Simulation summary

Calculations on tetragonal ZnPbCs2Br6 in I4/m, tetragonal with PBE+D3 (remark: doubtful: it includes the strain energy of another functional's geometry) yield a formation enthalpy of -1.55 eV atom⁻¹.

Calculations on tetragonal MgCaTe2Se8 in I-4, tetragonal with AM05 (remark: doubtful: it includes the strain energy of another functional's geometry) yield a formation enthalpy of -0.28 eV atom⁻¹.

With GGA-PBE, we obtain for monoclinic ScNa3F6 (remark: doubtful: it includes the strain energy of another functional's geometry) a formation enthalpy of -3.25 eV atom⁻¹.

With GGA-PBE, we obtain for trigonal Ga2Cu9Au in P3m1, trigonal a formation enthalpy of 0.03 eV atom⁻¹.